Mo3RuCN [#44], uniaxial [100] strain of -1%
functional: PBEsol
remark: doubtful: the average over energy may be far from the value at the Fermi level itself, and can even change the other way
mean density of states in a window of roughly ±0.2 eV centred on E_F: 0.647 states/eV per atom

MnW5 [Cmmm], spins alternating (001) planes
functional: PBEsol
unit-cell parameter a: 4.390 Å
cell length b: 13.10 Å
c lattice constant: 3.113 Å
calculated density: 18.07 g/cm³
mean nearest-neighbour distance: 2.652 Å

MoVTe4 [#164]
functional: LDA
mean density of states in a window of roughly ±0.4 eV centred on E_F: 0.461 states/eV per atom
spin polarization near E_F: -4.23 %
max. atomic spin moment m_s: 0.544 Bohr magnetons

Ti2Fe3Al [#123]
functional: r2SCAN
mean density of states in a window of roughly ±0.2 eV centred on E_F: 0.835 states/eV per atom

RuPt4NiSi4 [Amm2]
functional: PBEsol
mean density of states in a window of roughly ±0.2 eV centred on E_F: 0.471 states/eV per atom

ordered Cd0.25Zn0.75S [#121]
functional: HSE06
calculated density: 4.296 g/cm³
mean nearest-neighbour distance: 2.370 Å
unit-cell parameter a: 5.533 Å
c lattice constant: 11.03 Å
avg. NN distance at the Zn site (4 neighbors): 2.353 Å

TiTa2Ge2 [#127]
functional: WC
remark: doubtful: it includes the strain energy of another functional's geometry
formation energy from the elements: -0.48 eV per atom

C6H8F4Hg2N2 [#2]
functional: PET-MAD-S 1.6+D3(BJ) (machine-learned potential)
bulk modulus K: 26 GPa

ScSbSTe2 [#44]
functional: AM05
mean density of states in a window of roughly ±0.2 eV centred on E_F: 0.462 states/eV per atom

CaCoNiSi2 [P42/mmc]
functional: PBEsol
bulk modulus K: 119 GPa

ZrMn6GaPb5 [#187]
functional: SevenNet-l3i5 (machine-learned potential)
remark: not the ground state
VRH shear modulus G: 34.12 GPa
Young's modulus (Voigt–Reuss–Hill average): 87.52 GPa
C11: 122.7 GPa
C12: 47.32 GPa
C13: 27.59 GPa
C33: 153.8 GPa

Fe2InGa3Se8 [#5], moments aligned ferromagnetically
functional: PBEsol
unit-cell parameter a: 7.794 Å
cell length b: 11.16 Å
c lattice constant: 7.799 Å
calculated density: 5.228 g/cm³
mean nearest-neighbour distance: 2.421 Å
β angle of the conventional unit cell: 90.00 °